Simulation summary

Crystal  Symmetry  System  Functional  Result
L21 Ru$_2$VGa  -  -  DFT-r2SCAN  resistivity ρ at 300 K 24 micro-ohm cm
TlAu$_3$Se$_2$  #164  -  r2SCAN+rVV10  net magnetization 0.0 μB per atom
2H-WS2  P63/mmc  -  r2SCAN+rVV10  frequency of the lowest-lying optic mode at the zone centre 25 1/cm; maximum zone-center phonon frequency with LO-TO splitting 442 1/cm
HgSc2S4  Fd-3m  temperature: 300  PET-OMAD, anharmonic (SCPH), static frequency at 300 K, on a structure that the potential relaxed and DFT didn't  static SCPH frequency of the lowest zone-center optical mode at 300 K using an MLIP 56 1/cm
MgZr  #221  -  a learned potential, harmonic, on a structure that the potential relaxed and DFT didn't  wavenumber of the lowest-lying q = 0 optical phonon computed with an ML potential (negative for an unstable mode) 268 1/cm; highest Γ-point phonon frequency without LO-TO splitting (machine-learning potential) 268 1/cm; phonon ω$_{min}$ over cell-doubling q (ML potential, < 0 if imaginary) 80 1/cm; MLIP minimum phonon frequency ω$_{min}$ (negative if imaginary, otherwise 0) 0 1/cm; MLIP maximum phonon frequency 287 1/cm; average phonon frequency from a machine-learning interatomic potential 186 1/cm
CsBiO$_2$  #15  -  DFT-r2SCAN  density 6.32 g/cc; cohesive energy per atom 3.60 eV per atom
RbAgCdTe$_2$  #62  temperature: 300  Boltzmann equation in PET-MAD, on a structure that the potential relaxed and DFT didn't  ratio of coherences' conductivity κ$_C$ to total lattice thermal conductivity at 300 K (Boltzmann equation, machine-learned force field) 25 %; τ$_{4ph}$⁻¹/τ$_{tot}$⁻¹ for heat-carrying phonons at T = 300 K (machine-learned potential, Boltzmann equation) 14 %; MFP below which phonons contribute 50% of κ$_{lat}$ at 300 K (ML potential, BTE) 9.5 nm
FeNiBeSi$_2$  #156  -  DFT-r2SCAN  V/N 11 A^3/atom
AgHgGaSe$_3$  #20  -  r2SCAN+D4  density 6.67 g/cc
YZnH  #129  -  DFT-PBEsol  V/N 17 A^3/atom
PdAu$_2$Hg  #123  -  DFT-r2SCAN  V/N 18 A^3/atom
HfSeS$_2$  #11  -  r2SCAN+D4  ΔE$_f$ -1.3 eV per atom